Simulation summary

| compound | space group | system | theory | result |
|---|---|---|---|---|
| Ag5F4Br | I4/m, No. 87 | - | DFT (PBEsol) | density of states within about 0.2 eV of the Fermi level 0.194 states/eV per atom |
| Mn2Mg2S3Se | C2/m, No. 12 | - | SevenNet-0 (machine-learned potential) | volume 18.2 Å³ per atom |
| GaIn3TeSe2S | P2/m, No. 10 | +2.25% [100]/[010] shear strain | rev-vdW-DF2 | energy relative to the unstrained cell 0.988 meV/atom; shear stress 0.482 GPa |
| In3Co4Mn | R-3m, No. 166 | +1% equibiaxial strain in (0001) | DFT (PBEsol) | volume 13.9 Å³ per atom |
| Sr3CaO4 | Pm-3m | - | DFT (r2SCAN) | hole mass (harmonic mean over directions) 0.928 m_e |
| PbSn3O8 | Pm, No. 6 | -1% equibiaxial strain in (001) | DFT (r2SCAN) | median energy of the optical transitions 8.001 eV; energy relative to the unstrained cell 1.573 meV/atom; mean in-plane stress, positive in tension -1.955 GPa |
| Sn7Gd3 | Cmmm, No. 65 | - | HSEsol | magnetic moment 2.13 μB per atom |
| MnB2SiO6 | R-3, No. 148 | - | DFT (PBEsol) | volume 8.6 Å³ per atom |